Calculated properties

We ran PBEsol+D3 on Be$_{4}$Cd$_{2}$Se$_{5}$S (P1, No. 1) (remark: doubtful: it includes the strain energy of another functional's geometry) and found that its formation energy referenced to the Cc phases of CdBe$_{2}$S$_{3}$ and CdBe$_{2}$Se$_{3}$ is 2.962 meV/atom.